Simulation summary

We ran MACE-MPA-0 (machine-learned potential) on FePd2Cu (space group #69) and found that its volume is 13.9 A^3/atom.

When SnSi7 (space group #8) is calculated with GLLB-SC, the calculated energy gap is 0.61 eV.

We ran DFT-PBEsol on Cu3Zn5 (space group #65) (constrained to the Pt3Zn5 lattice) and found that its electrical resistivity at 300 K is 5.6 μΩ·cm.

When SrCaMgAsSb (space group #36) is calculated with MS1, the volume is 30.1 A^3/atom.

When In5N2As2Sb (space group #160) is calculated with DFT-PBEsol, the G_H is 25.09 GPa, the aggregate Young's modulus Y (VRH) is 66.58 GPa, the C11 is 99.14 GPa, the C12 is 42.53 GPa, the C13 is 41.23 GPa and the C33 is 133.1 GPa.

When unstrained AlAs (F-43m) is measured, the smallest direct gap is 3.1 eV. We ran DFT-PBEsol on AlAs (space group P42/mnm) (-3.6% uniaxial strain along [110]) and found that its calculated lowest direct bandgap is 1.079 eV.

When W3Mo (space group #65) is calculated with r2SCAN-L (remark: doubtful: it includes the strain energy of another functional's geometry), the formation energy is 0.01 eV atom⁻¹.

When TiOs2Sn (space group #225) (constrained to the TiOs2Ge lattice) is calculated with hybrid DFT (HSE06), the lowest optical phonon frequency at Γ (imaginary shown as negative) is 221.5 cm-1.

When CsVOBrCl3 (space group P1) (-2% biaxial strain in the (100) plane) is calculated with N12-SX, the calculated energy gap is 2.13 eV.

We ran DFT-PBEsol on Pt3Cd2Cu (space group P-3m1) (on the lattice of Pt3Ag2Cu) and found that its DOS near E_F (about ±0.2 eV) is 0.496 states/eV per atom.

We ran DFT-PBEsol on SrRu2BGe2 (space group #123) and found that its bulk elastic modulus is 134 GPa.

When SrZnO2 (space group #152) is calculated with r2SCAN+D3(BJ), the average ε_∞ is 3.638, the isotropically averaged refractive index n(λ → ∞) is 1.907 and the linear birefringence (e-ray index minus o-ray index) is 0.005.

When In4PAs2Sb (space group #25) is calculated with PET-MAD-S 1.6 (machine-learned potential), the volume is 29.2 A^3/atom.

We ran DFT (r2SCAN) on Ni2AuGa (space group #123) ((001)-plane biaxial strain: +2.4%) and found that its DOS near E_F (about ±0.2 eV) is 0.371 states/eV per atom, its average band velocity magnitude at E_F is 2.757 10⁵ m/s, its strain energy is 7.322 meV atom⁻¹ and its avg. in-plane stress (+ = tension) is 3.598 GPa.

We ran DFT (r2SCAN) on YAgS2 (space group #113) and found that its calculated energy gap is 1.63 eV.

We ran PET-OMat-S (machine-learned potential) on Ga3AlN4 (space group #215) ((001) in-plane biaxial strain of +2.4%, no out-of-plane cell relaxation) and found that its strain energy is 15.25 meV atom⁻¹ and its avg. in-plane stress (+ = tension) is 8.439 GPa.